Calculated properties

With r²SCAN with HSE06 band edges, we obtain for O vacancy in MgCdO2 (R3m) (site 3a at 0 0 0.89) (remark: further charges may be stable) a transition level ε(2+/+) measured from the VBM of 0.75 eV, a transition level ε(2+/+) measured down from the CBM of 1.43 eV, a transition level ε(+/0) measured from the VBM of 1.04 eV and a transition level ε(+/0) measured down from the CBM of 1.14 eV. Calculations on the (110) surface of PtSnTe (P213) (ending in 2 Te over Pt2SnTe, from the bulk band edges) with DFT-HSE06 yield an EA of 5.14 eV. Calculations on the (001) surface of stannite Cu2HgSnS4 (terminated by a half-occupied layer of Cu over 2 S) with DFT-r2SCAN yield an outward displacement of the outermost Cu atoms relative to the slab centre of -1.07 Å. Calculations on F_Te in BaCuScTe2Se (#63) with DFT-HSE06 yield a transition level ε(+/0) measured from the VBM of 1.00 eV and a transition level ε(+/0) measured down from the CBM of 0.02 eV. With r²SCAN with HSE06 band edges, we obtain for Ba_K in K2AgSb3O9 (#201) a transition level ε(+/0) measured from the VBM of 2.86 eV and a transition level ε(+/0) measured down from the CBM of 0.05 eV. With r²SCAN+rVV10 with HSE06 band edges, we obtain for V_Cd in CdSnSbP (#9) (optimal growth conditions for forming the defect) (remark: further charges may be stable) an E_form at the VBM (q = +2) of 2.22 eV, an E_form at the VBM (q = +1) of 1.92 eV, an E_form at the VBM (q = 0) of 1.83 eV, an E_form at the VBM (q = -1) of 2.16 eV and an E_form at the VBM (q = -2) of 2.29 eV. With DFT-r2SCAN, we obtain for neutral V_Mo in Mg3MoO6 (#146) (Mo-rich) an energy of formation of 14.88 eV. Calculations on the (11-20) surface of Nb3Se4 (#176) (terminated by a half-occupied layer of Se over Nb) with DFT-r2SCAN yield an average surface stress (f_xx + f_yy)/2 (positive in tension) of 1.6 N/m. Calculations on interstitial Br in Y3O4Br (Cmcm) with DFT-HSE06 (remark: further charges may be stable) yield a transition level ε(+/-) measured from the VBM of 2.31 eV and a transition level ε(+/-) measured down from the CBM of 3.46 eV. Calculations on Ga_Hg in TlHgGaF6 (#149) with DD-RSH-CAM (remark: further charges may be stable) yield a transition level ε(+/0) measured from the VBM of 3.79 eV and a transition level ε(+/0) measured down from the CBM of 2.28 eV. With DFT-r2SCAN, we obtain for the (010) surface of GdTaO4 (P2/c) (ending in 2 O over Gd) an occupied surface-state energy referenced to the valence band top of 0.11 eV and an average surface stress (f_xx + f_yy)/2 (positive in tension) of 1.3 N/m. With DFT-r2SCAN, we obtain for the (101) surface of lithium hexafluorostannate (Li2SnF6) (#136) (terminated by F over Li, from the bulk band edges) an EA of 3.42 eV. Calculations on a neutral Al vacancy in L12 LuAl3 (Pm-3m) (Al-rich) with DFT-r2SCAN yield an energy of formation of 1.53 eV. Calculations on diffusion of La-site Al via La vacancies in lanthanum oxide (La2O3) (hexagonal, -3 charge state) with DFT-r2SCAN (remark: The lowest form's or the saddle's largest moves, in the smaller cell and then in HSE06, add up to over 0.8 Å, so HSE06's value is less sure; this method missed its lab check) yield an E_mig (within the (0 0 1) plane) of 1.51 eV. Calculations on Mg_Cu in CuZnGaSe3 (#8) with r²SCAN with HSE06 band edges yield a transition level ε(+/0) measured from the VBM of 1.18 eV and a transition level ε(+/0) measured down from the CBM of 0.01 eV. Calculations on C on O's site next to Ga on Si's site in α-quartz SiO2 (P3221) with PBE0 (remark: C_O–Ga_Si(+3) can rearrange into a lower defect; C_O–Ga_Si(+3) may not be converged; C_O–Ga_Si(+1) has rearranged away from the named sites; C_O–Ga_Si can rearrange into a lower defect; the host may rearrange around C_O–Ga_Si(+3)) yield a transition level ε(3+/+) measured from the VBM of 2.05 eV. With r²SCAN+rVV10, we obtain for the (10-2) surface of NbS2F2 (#2) (terminated by a half-occupied layer of S over a half-occupied layer of S and F, from the bulk band edges) an ionization potential (IP) of 5.74 eV. With DFT-HSE06, we obtain for the (100) surface of Ba2MgBiSb (#36) (terminated by Ba2MgBiSb over Ba2MgBiSb, from the bulk band edges) an EA of 2.68 eV. Calculations on the (001) surface of Cu2GaSe2S (#9) (terminated by Se2S over CuGa and, on the other side, terminated by Cu over CuGa) with DFT-r2SCAN yield an average surface formation energy of 0.57 J m⁻² and a half the trace of the mean surface stress tensor (tensile positive) of -0.2 N/m. Calculations on Pd2TeSe3 (#12) with r²SCAN+rVV10 yield an exfoliation energy per unit area of 32.9 meV Å⁻², an exfoliation energy per atom of 139 meV/atom and an ionization potential (IP) of the isolated layer of 5.24 eV. With DFT-HSE06, we obtain for N_O in polonium dioxide (PoO2) (#225) a transition level ε(3+/2+) measured from the VBM of 1.14 eV and a transition level ε(3+/2+) measured down from the CBM of 1.45 eV. Calculations on F_O in 2H-copper scandium oxide (optimal growth conditions for forming the defect) with r²SCAN with HSE06 band edges (remark: further charges may be stable) yield a midgap formation energy of 2.13 eV. Calculations on V_Se in BaHgSe2 (#26) (2a (0, 0.23, 0.62)) with DFT-HSE06 (remark: further charges may be stable) yield a transition level ε(2+/0) measured from the VBM of 1.18 eV, a transition level ε(2+/0) measured down from the CBM of 0.39 eV, a transition level ε(0/2-) measured from the VBM of 1.19 eV and a transition level ε(0/2-) measured down from the CBM of 0.37 eV. Calculations on the (101) surface of Hf2Pt3 (#139) (terminated by Pt over Pt and Hf) with DFT-r2SCAN yield a vacuum work function of 4.77 eV.